According to PET-OMAD-S (machine-learned potential), CGeZr2 MAX phase ((0001) biaxial strain, ε = +0.75%) has a mean atomic volume of 16.3 Å³/atom.
According to EAM (force field), intermetallic Pd3Al (space group Pm-3m) has a mean atomic volume of 15.2 Å³/atom.
At the DFT-LDA level, intermetallic Ru3Cu (space group Pmm2) shows a mean atomic volume of 12.7 Å³/atom.
At the PET-MAD-S 1.6 (machine-learned potential) level, CdH12O9Te (space group R3) (at 1.5 gigapascals) shows a mean atomic volume of 9.2 Å³/atom.